compound; case; method; remark; nuclear quadrupole coupling constant C_Q of ¹⁷O [MHz]
amorphous indium gallium zinc oxide with an atomic ratio of In:Ga:Zn = 3:2:1; "O atom (bonded to 3 In and 1 Ga; 3.53 Å from the defect) at interstitial H (charge +1; as a hydroxyl; nearest metals Ga at 2.4 Å, Zn at 2.7 Å, In at 2.7 Å, Ga at 2.8 Å and In at 3.2 Å)"; LAK on r2SCAN geometries; "such values missed their lab check; a learned potential made the glass"; 3.44
amorphous gallium-zinc oxide (1:1 Ga:Zn); "O atom (bonded to 2 Ga and 2 Zn; 3.98 Å from the defect) at an O vacancy with one H 2.8 Å away (charge -1; as H on metal; the missing O was bonded to 2 Ga and 1 Zn; the metals nearest to the vacant site are Ga at 1.5 Å, Zn at 1.9 Å, Ga at 2.1 Å, Zn at 3.3 Å and Ga at 3.4 Å)"; HSE06 on r2SCAN geometries; "such values missed their lab check; a learned potential made the glass; metals trap two of the electrons"; 3.08